| crystal | system | functional | remark | defect formation energy, Fermi level at that of the electrode, fcc Al and hcp Hf references [eV] |
|---|---|---|---|---|
| Al on Hf's site in a stack of monoclinic HfO2(010) between TiN(001) electrodes with 3.7 more O per nm² | 3.3 Å from the electrode's outer plane at interface 1, in the monoclinic HfO2, at a site bonded to 6 O, 9.4×10¹³ per cm² | DFT-r2SCAN | one site in one model; not checked against measurements | 1.59 |